Simulation summary

crystal & symmetry & functional & result \\
\hline
LiTa$_3$N$_4$ & No. 58 & HSE06 & calculated bandgap 0.0 eV \\
RbGa(SeO$_4$)$_2$ & No. 150 & r2SCAN & net spin moment 0.0 μ_B/atom \\